DFT results

Calculations on a surface O atom (bonded to 3 Hf, and to Mo of the adsorbate; 1.1 Å below the adsorbate-free surface's top heavy atom) beside the adsorbed product of the step O-MoCl4* + H2O → O-MoCl3(OH)* + HCl (earlier: MoCl5 binds at O-H and loses Cl as HCl) on hydroxylated monoclinic HfO2(-111), with 2.3 terminal OH and 2.3 bridging OH per nm² (coverage 0.76 per nm²) with r2SCAN+rVV10 (remark: the product may have lower forms) yield a shortest bond length O-Hf of 2.24 Å, a longest bond length O-Hf of 2.43 Å and a bond length O-Mo (to the adsorbate) of 2.05 Å.